Calculated properties

Crystal & Space group & System & Functional & S (undoped, T = 300 K, τ⁻¹ ∝ DOS) [μV/K] \\
\hline
cementite-type Pd$_3$Si & - & temperature: 300 & scattering in proportion to the density of states in r²SCAN with spin-orbit coupling & -1 \\
Ti3AlC2 & P63/mmc & temperature: 300 & scattering in proportion to the density of states in r²SCAN & 8 \\